Computed values

Formula & Case & Method & Remark & Result \\
\hline
bare SnO$_{2}$(110) in the rutile structure & ordered monolayer of the phosphonic acid C2H7O3P (R-PO(OH)2 → RPO3H* + H*, R = ethyl, H* on a surface anion) & r2SCAN+rVV10 on rev-vdW-DF2 geometries & this kind of calculation missed its lab check; sensitive to the slab's thickness; at one density or more, not every molecule is bonded to the surface; at one density or more, a proton has passed between the heads, so the equation gives their average form; at one density or more, protons moved, so the layer isn't quite the equation's product & surface coverage that minimizes the energy per molecule (out of 2.33, 3.11 and 4.66) 2.33 molecules/nm² \\
Ru(10-10) (clean surface) & ordered monolayer of the thiol C8H18S (R-SH → RS* + ½ H2, R = octyl) & rev-vdW-DF2 & this kind of calculation missed its lab check & coverage Γ with the lowest energy per adsorbed molecule (3.49 or 4.36) 4.36 molecules/nm² \\